Calculated properties

Compound & System & Functional & Remark & Result \\
\hline
pristine NiAl(110) & F atom (bonded to 2 Al of the surface) of reacted SF4 (split into S (on Al and Ni), 2 × F (on Al and Ni) and 2 × F (on Al)), θ = 1.08 nm⁻² & PBEsol ΔSCF on r2SCAN+rVV10 geometries & its lab check passed, but had no case like this; other products may be lower & core-level F 1s binding energy (from the Fermi level, calibrated to one measured line) 685.01 eV \\
R3m InGaZnO$_4$ with 25% of the Zn atoms replaced by Si (3.1×10²¹ cm⁻³) & Ga and Zn on separate crystal planes, periodically arranged neutral dopants, cell fixed to the undoped r2SCAN one, spin-orbit interaction omitted & LAK on r2SCAN geometries & the same calculation in HSE06 missed its lab check & computed change in the band gap (undoped host with as many electrons in jellium) 0.035 eV; rise of the absorption edge (undoped host with as many electrons in jellium) 2.733 eV; optical effective mass (undoped host with as many electrons in jellium) 0.771 m_e; unscreened plasma energy (undoped host with as many electrons in jellium) 3.31 eV \\
N2H4 adsorbed on Mo(110) precovered with 8.0 O per nm² & 1.12 nm² cell & r2SCAN+rVV10//rev-vdW-DF2 & the same calculation in rev-vdW-DF2 missed its lab check on clean surfaces & adsorption energy (negative if bound) -1.87 eV; change in adsorption energy from the clean surface (positive if weaker) 0.01 eV \\
Si(100) (2×1) reconstructed surface with every dimer atom capped by one H & reaction Si-H* + TiBr4 → Si-TiBr3* + HBr, 1.18 nm² periodic slab model & rev-vdW-DF2//r2SCAN+rVV10 & not checked against measurements & reaction energy (from the separated reactants to the adsorbed products) 0.90 eV; reaction energy (from the separated reactants to the separated products) 1.09 eV; desorption energy of the gaseous product 0.20 eV \\
a-SiCN:H (39 at.% H, Si$_{36}$N$_{22}$C$_{28}$H$_{54}$) & reaction Si-C + NH3 → Si-NH2 + H-C of one molecule with one Si-C bond, one representative bond, r = 1.85 Å, attacked atom Si (neighbors H ×1, N ×1, C ×2), leaving atom C (neighbors H ×1, Si ×3, angles to the bond 106°/110°/116°) & rev-vdW-DF2 on r2SCAN+rVV10 geometries & barely checked against measurements; the glass is a bond-switching model; other bonds change too; probably about 0.2 eV too low, to judge by coupled cluster on molecules & transition-state energy (relative to the free gas and the empty glass) 2.85 eV; activation barrier (from the molecule's lowest state beside the bond) 3.16 eV \\
gaseous ReO2 & name: rhenium dioxide & ωB97M-V without VV10//ωB97X-D3(BJ) & not checked against measurements & mean static electronic polarizability 6.53 Å³ \\
the aqueous cleavage of the Si-N bond of Si(NHSiH3)3-NH2 (a cluster model of silicon nitride) by F⁻ with NH4⁺ & 3 further explicit waters, etchant at 1 mol/L, its parts already together, associative path & r2SCAN-D4/SMD//B3LYP-D4 & this method missed its lab check & Gibbs energy of the reactant complex relative to the separated reactants (25 °C) 23.2 kJ/mol; Gibbs energy of the first transition state relative to the separated reactants (Si-F forms, 25 °C) 45.6 kJ/mol; Gibbs energy of the intermediate relative to the separated reactants (adduct, 25 °C) -15.3 kJ/mol; Gibbs energy of the second transition state relative to the separated reactants (Si-N breaks, 25 °C) 7.5 kJ/mol; Gibbs energy of the product complex relative to the separated reactants (25 °C) -25.7 kJ/mol \\
low-density amorphous structure of InGaZnO$_4$ at 5.53 grams per cubic centimetre & In atom (with a share of the trapped electrons; neighbours O at 2.14, 2.21, 2.24 and 2.36 Å; nearest metal Ga at 2.80 Å; 1.82 Å from the defect) at an O vacancy (charge 0; the missing O was bonded to 1 In, 1 Ga and 1 Zn; nearest metals Ga at 1.6 Å, In at 1.8 Å, Zn at 1.9 Å, Zn at 3.1 Å and Zn at 3.1 Å) & HSE06 ΔSCF on r2SCAN geometries & not checked against measurements; a learned potential made the glass; includes a lasting rearrangement of the glass & core-level In 3d binding-energy shift (relative to its element's mean in the defect-free film) -0.46 eV \\
HBr/m-HfO$_2$($\bar{1}$11) at a coverage of 3.1 HBr per nm², starting from the clean surface & in-plane supercell area: 1.31 nm2 & rev-vdW-DF2//r2SCAN+rVV10 & a rebuilt layer, which a real surface needn't reach & shift of the vacuum level from the unmodified surface (against the potential deep in the slab) 0.37 eV \\
sublimation of Mo$_2$Cl$_{10}$ & molecular crystal in the C2/m structure, primitive cell of 3 formula units & PBE0-D4//rev-vdW-DF2 & the same calculation in rev-vdW-DF2 missed its lab check on differences between like compounds; the crystal's electronic state is unsure & static sublimation energy (no vibrations) 118.6 kJ/mol; sublimation enthalpy at 298 K 113.8 kJ/mol; D4 dispersion part of the static sublimation energy 147.8 kJ/mol \\
gas-phase reaction CH3CH2OH + SiCl(OSiH3)3 → HCl + Si(OSiH3)3(OCH2CH3) & second reactant: a molecular model of a chloride; surface modeled: silica & PW6B95-D3(BJ)//ωB97X-D3(BJ) & not checked against measurements & activation enthalpy at 298 K (from separated reactants, singlet path) 37.8 kJ/mol \\
AlCl3 on α-quartz SiO2(0001) with a surface F density of 9.7 nm⁻² & coverage 0.70 per nm², intact & r2SCAN+rVV10 & not checked against measurements; counts from the monomer, though the vapour can be largely dimers & adsorption energy (negative if bound) -0.69 eV \\